Simulation summary

Calculations on NdBr<sub>2</sub>Cl [Pm] with the Bethe-Salpeter equation (on r2SCAN's bands) yield a lowest singlet exciton binding energy from the Bethe–Salpeter equation of 0.560 eV, a singlet–triplet energy gap ΔE<sub>ST</sub> of 122.1 meV, a first bright exciton's oscillator strength in its most strongly absorbed polarisation of 0.6 per nm³, a total oscillator strength per unit volume of the lowest-energy bright exciton of 0.21 per nm³, an energy of the first non-dark singlet exciton relative to the lowest singlet of 0.000 meV and a first bright exciton energy above S<sub>1</sub> of 217 meV.
With the Bethe-Salpeter equation (on r2SCAN's bands), we obtain for Y<sub>6</sub>TeO<sub>12</sub> [R-3] a lowest singlet exciton binding energy from the Bethe–Salpeter equation of 0.630 eV, a singlet–triplet energy gap ΔE<sub>ST</sub> of 272.0 meV, an energy of the first non-dark singlet exciton relative to the lowest singlet of 103 meV and a first bright exciton energy above S<sub>1</sub> of 113 meV.
With the Bethe-Salpeter equation (on r2SCAN's bands), we obtain for α-quartz GeO<sub>2</sub> [P3<sub>1</sub>21] a lowest singlet exciton binding energy from the Bethe–Salpeter equation of 0.707 eV, a singlet–triplet energy gap ΔE<sub>ST</sub> of 269.4 meV, a first bright exciton's oscillator strength in its most strongly absorbed polarisation of 0.4 per nm³, a total oscillator strength per unit volume of the lowest-energy bright exciton of 0.24 per nm³, an energy of the first non-dark singlet exciton relative to the lowest singlet of 0.000 meV and a first bright exciton energy above S<sub>1</sub> of 0.000 meV.
With the Bethe-Salpeter equation (on r2SCAN's bands), we obtain for the zinc tungsten oxide ZnWO<sub>4</sub> [P2/c] (gap: HSE06) a lowest singlet exciton binding energy from the Bethe–Salpeter equation of 0.509 eV, a first bright exciton energy above S<sub>1</sub> of 0.000 meV, an energy of the first non-dark singlet exciton relative to the lowest singlet of 0.000 meV, a total oscillator strength per unit volume of the lowest-energy bright exciton of 0.53 per nm³, a first bright exciton's oscillator strength in its most strongly absorbed polarisation of 1.6 per nm³ and a singlet–triplet energy gap ΔE<sub>ST</sub> of 212.5 meV.
Calculations on M'-YTaO4 [P2/c] with the Bethe-Salpeter equation (on r2SCAN's bands) yield a lowest singlet exciton binding energy from the Bethe–Salpeter equation of 1.305 eV, an energy of the first non-dark singlet exciton relative to the lowest singlet of 0.000 meV and a singlet–triplet energy gap ΔE<sub>ST</sub> of 125.8 meV.
Calculations on α-Bi<sub>2</sub>O<sub>2</sub>(SeO<sub>3</sub>) with the Bethe-Salpeter equation (on r2SCAN's bands) yield a lowest singlet exciton binding energy from the Bethe–Salpeter equation of 0.407 eV, a first bright exciton energy above S<sub>1</sub> of 0.000 meV, an energy of the first non-dark singlet exciton relative to the lowest singlet of 0.000 meV, a total oscillator strength per unit volume of the lowest-energy bright exciton of 0.83 per nm³ and a first bright exciton's oscillator strength in its most strongly absorbed polarisation of 2.5 per nm³.
With the Bethe-Salpeter equation (on r2SCAN's bands), we obtain for Pr<sub>4</sub>O<sub>4</sub>(PO<sub>4</sub>)Cl [Pmn2<sub>1</sub>] a lowest singlet exciton binding energy from the Bethe–Salpeter equation of 0.823 eV, a singlet–triplet energy gap ΔE<sub>ST</sub> of 93.3 meV, a first bright exciton's oscillator strength in its most strongly absorbed polarisation of 0.6 per nm³, a total oscillator strength per unit volume of the lowest-energy bright exciton of 0.19 per nm³, an energy of the first non-dark singlet exciton relative to the lowest singlet of 0.000 meV and a first bright exciton energy above S<sub>1</sub> of 102 meV.
Calculations on Cu3Nb7O19 [P63/m] with the Bethe-Salpeter equation (on r2SCAN's bands) yield a lowest singlet exciton binding energy from the Bethe–Salpeter equation of 0.160 eV and an energy of the first non-dark singlet exciton relative to the lowest singlet of 0.000 meV.
Calculations on Zr<sub>3</sub>SiO<sub>8</sub> [I-42m] with the Bethe-Salpeter equation (on r2SCAN's bands) yield a lowest singlet exciton binding energy from the Bethe–Salpeter equation of 0.901 eV, a singlet–triplet energy gap ΔE<sub>ST</sub> of 35.6 meV, a first bright exciton's oscillator strength in its most strongly absorbed polarisation of 0.3 per nm³, a total oscillator strength per unit volume of the lowest-energy bright exciton of 0.19 per nm³, an energy of the first non-dark singlet exciton relative to the lowest singlet of 322 meV and a first bright exciton energy above S<sub>1</sub> of 324 meV.
With the Bethe-Salpeter equation (on r2SCAN's bands), we obtain for Rb<sub>2</sub>AlH<sub>2</sub>F<sub>3</sub> [Cmmm] (gap: G0W0) a lowest singlet exciton binding energy from the Bethe–Salpeter equation of 1.521 eV, a first bright exciton energy above S<sub>1</sub> of 0.000 meV, an energy of the first non-dark singlet exciton relative to the lowest singlet of 0.000 meV, a total oscillator strength per unit volume of the lowest-energy bright exciton of 1.49 per nm³, a first bright exciton's oscillator strength in its most strongly absorbed polarisation of 4.5 per nm³ and a singlet–triplet energy gap ΔE<sub>ST</sub> of 618.5 meV.
With the Bethe-Salpeter equation (on r2SCAN's bands), we obtain for the lead zirconium oxide PbZrO<sub>4</sub> [I4<sub>1</sub>/a] a lowest singlet exciton binding energy from the Bethe–Salpeter equation of 0.149 eV, a first bright exciton's oscillator strength in its most strongly absorbed polarisation of 0.7 per nm³, a total oscillator strength per unit volume of the lowest-energy bright exciton of 0.23 per nm³, an energy of the first non-dark singlet exciton relative to the lowest singlet of 0.000 meV and a first bright exciton energy above S<sub>1</sub> of 0.000 meV.
Calculations on Zn<sub>2</sub>GeO<sub>4</sub> [R-3] with the Bethe-Salpeter equation (on r2SCAN's bands) yield a lowest singlet exciton binding energy from the Bethe–Salpeter equation of 0.406 eV, a first bright exciton's oscillator strength in its most strongly absorbed polarisation of 1.5 per nm³, a total oscillator strength per unit volume of the lowest-energy bright exciton of 0.51 per nm³, an energy of the first non-dark singlet exciton relative to the lowest singlet of 59 meV and a first bright exciton energy above S<sub>1</sub> of 59 meV.